First-principles data

crystal & space group & system & method & result & lab value \\
\hline
Ba$_{2}$GaAl & R3m & ε$_{biax}$ = +4.5% in the (0001) plane, all other strains zero & PET-OMat-S (machine-learned potential) & lowest optical phonon at the zone centre (negative if imaginary) 27.50 cm⁻¹ & - \\
Ti2PtIn & P4/mmm & - & SevenNet-l3i5 (machine-learned potential) & lowest optical phonon at the zone centre (negative if imaginary) 51.64 cm⁻¹ & - \\
Pb$_{5}$S$_{4}$Se & C2/m & at the lattice parameters of Ca$_{5}$S$_{4}$Se & DFT-r2SCAN & lowest optical phonon at the zone centre (negative if imaginary) 51.43 cm⁻¹ & - \\
calcium peroxide & C2/c & uniaxially strained by +2% along [010] & DFT-r2SCAN & lowest optical phonon at the zone centre (negative if imaginary) 170.6 cm⁻¹; mean electronic relative permittivity 3.195; long-wavelength refractive index (mean over directions) 1.788 & unstrained CaO2 (tetragonal, I4/mmm): refractive index = 1.895 (at 589 nm) \\
Cu$_{2}$AgAu & P2/m & - & DFT-HSE06 & lowest optical phonon at the zone centre (negative if imaginary) 41.79 cm⁻¹ & - \\
Cd3SnSeTe3 & R3m & on the lattice of Cd3ZnSeTe3 & DFT-r2SCAN & lowest optical phonon at the zone centre (negative if imaginary) -32.98 cm⁻¹ & - \\
CaCu$_{2}$SiS$_{4}$ & I-42m & uniaxially strained by -0.8% along [100] & SevenNet-l3i5 (machine-learned potential) & lowest optical phonon at the zone centre (negative if imaginary) 49.53 cm⁻¹ & - \\
Hf$_{2}$C & P-31m & - & DFT-r2SCAN & lowest optical phonon at the zone centre (negative if imaginary) 62.19 cm⁻¹ & - \\
In$_{2}$SnTe & I-42d & - & DFT-r2SCAN & lowest optical phonon at the zone centre (negative if imaginary) 35.94 cm⁻¹ & - \\
lanthanum orthoantimonate & I4$_{1}$/a & - & r2SCAN+D3(BJ) & lowest optical phonon at the zone centre (negative if imaginary) 84.30 cm⁻¹; mean electronic relative permittivity 4.042; long-wavelength refractive index (mean over directions) 2.010; birefringence (extraordinary less ordinary index) -0.020 & - \\
Ti3Te5Se & R3 & - & r2SCAN+rVV10 & lowest optical phonon at the zone centre (negative if imaginary) 88.59 cm⁻¹ & - \\
MgScTiCSn & Pmmm & uniaxially strained by +1.5% along [010] & HSE03 & lowest optical phonon at the zone centre (negative if imaginary) 122.8 cm⁻¹ & - \\